First-principles data

Q: What does r2SCAN give for epsilon-tantalum nitride (P-62m)?
A: The E_f is -1.36 eV atom⁻¹.
Experimentally, TaN (phase not stated) has a formation enthalpy of -252.3 kJ/mol (298 K).

Task: estimate the r2SCAN result for BaSm2Te4 (Pnma).
Answer: E_f -1.86 eV atom⁻¹

Q: What does HSEsol give for Bi8Al16PoSe31 (P1)?
A: The E_f is -0.83 eV atom⁻¹.

Q: What does r2SCAN give for In2AlAs3 (I-4m2)?
A: The E_f is -0.45 eV atom⁻¹.

Task: estimate the r2SCAN result for InAsO3 (R3m).
Answer: E_f -1.52 eV atom⁻¹

Task: estimate the r2SCAN result for VMnGa5 (Cmmm).
Answer: E_f -0.21 eV atom⁻¹

Task: estimate the r2SCAN+rVV10 result for α-aluminum arsenate.
Answer: E_f -2.21 eV atom⁻¹
When it is measured, the formation enthalpy is -1431.1 kJ/mol (298.15 K).

Task: estimate the r2SCAN result for Lu7Bi8AlO32 (C2).
Answer: E_f -2.11 eV atom⁻¹